DFT results

intermetallic BaCu in P6₃/mmc | r²SCAN | electron phonon coupling lambda: 0.18 | three lowest branches share of lambda: 17 % | superconducting temperature: 0.00 K | superconducting temperature anisotropic: 0.00 K | Sommerfeld coefficient with phonon enhancement: 2.4 mJ/(K² mol of formula units) | states of both spins at Fermi level: 0.43 per eV per atom
yavapaiite (KFe(SO₄)₂) | r²SCAN+U and HSE06 | electronic permittivity: 2.72 | ionic permittivity: 5.24 | refractive index: 1.65 | birefringence: 0.108 | reflectance below the gap: 0.060 | electronic polarisability: 14.4 Å³ per formula unit; vs expt.: refractive index 1.593 (yavapaiite, at 589 nm, least principal value)
Ag2ZnSnS4 in I-4 | r²SCAN | Frohlich coupling (hole): 0.71 | Frohlich coupling (electron): 0.36
Sr2ZnBiSb in Cmc21 | r²SCAN+rVV10 | rms displacement along one axis at 0 K (Sr): 0.048 Å | rms displacement along one axis at 0 K (Zn): 0.052 Å | rms displacement along one axis at 0 K (Bi): 0.038 Å | rms displacement along one axis at 0 K (Sb): 0.039 Å